Ni-V compound NiV (space group Pm-3m)
functional: HSEsol
average DOS within approximately ±0.2 eV of the Fermi level: 0.394 states/eV per atom
spin polarization near E_F: 88.41 %
maximum local spin moment: 1.796 μ_B